Crystal & Space group & Functional & Remark & Net moment [μB per atom] \\
\hline
Y$_{2}$MgRuO$_{6}$ & P2$_{1}$/c & r²SCAN & - & 0.00 \\
FeNiB & Fmmm & r²SCAN & - & 0.84 \\
AuGaHfO$_{3}$ & P2$_{1}$/c & r²SCAN & - & 0.00 \\
GaV$_{2}$O$_{4}$ & I4$_{1}$/amd & r2SCAN+U & - & 0.00 \\
HfMoCo4Zn2 & P4/mmm & r²SCAN & - & 0.00 \\
RbSrBr$_{3}$ & Pnma & r²SCAN & - & 0.00 \\
PtTiF$_{7}$ & C2 & r2SCAN+rVV10 & - & 0.00 \\
Zr$_{2}$TiN$_{4}$ & Pna2$_{1}$ & r²SCAN & - & 0.00 \\
FeTa$_{3}$O$_{6}$F$_{6}$ & P$\bar{1}$ & r2SCAN+U+rVV10 & - & 0.00 \\
CrTh$_{2}$N$_{4}$ & I4/mmm & PBEsol & - & 0.00 \\
InTiF4 & Pnma & r2SCAN+U & - & 0.00 \\
CaScIO6 & P-31c & r²SCAN & - & 0.00 \\
PtAu$_{2}$O$_{5}$ & P$\bar{1}$ & r²SCAN & the magnetic order is undecided & 0.00 \\
Ba3SrO3 & P4/nmm & r²SCAN & - & 0.00 \\
CrSnSeO$_{4}$ & R$\bar{3}$m & r2SCAN+U+rVV10 & the magnetic order is undecided & 0.43 \\
SrMg$_{5}$Ge$_{3}$ & Cmcm & r²SCAN & - & 0.00 \\
YV$_{6}$W & P2$_{1}$/m & r²SCAN & - & 0.00 \\
TiNb3VTe4 & Cm & r²SCAN & - & 0.00 \\
BaSnN$_{2}$ & P4/nmm & r²SCAN & - & 0.00 \\
InNbWN$_{4}$ & Imm2 & r²SCAN & - & 0.00 \\
AlRhS$_{3}$ & R3c & r2SCAN+rVV10 & - & 0.00 \\
HfRh6Zn5 & Cmmm & r²SCAN & - & 0.00 \\
Pd$_{2}$TiIn & Fm$\bar{3}$m & r²SCAN & - & 0.00 \\
CuPt$_{3}$CrS$_{5}$ & C2/m & r2SCAN+rVV10 & - & 0.00 \\